Computed values

Within DFT (PBEsol), Al4As2BPSb2 in Pm is found to have an energy of mixing from BAl4PSb4 and BAl4PAs4 in the R3m structure of 21.73 meV/atom.